With LDA, we obtain for VRuPtPd intermetallic (Pmmm) (at the lattice parameters of TaRuPtPd) a calculated band gap of 0.00 eV.

Calculations on In5P4Sb (Imm2) with M06-SX yield a calculated band gap of 0.69 eV.

With OFR2, we obtain for Hf3TiN3 (hafnium titanium nitride) (R3m) a calculated band gap of 0.00 eV.

With LDA, we obtain for LaRhSn3 (I4mm) a calculated band gap of 0.00 eV.